Computed values

RbW3 (No. 225) | DFT-PBEsol (remark: doubtful: the cell and its end members may not have kept one structure) | alloy formation energy referenced to the Im-3m phases of rubidium and tungsten: 1996 meV per atom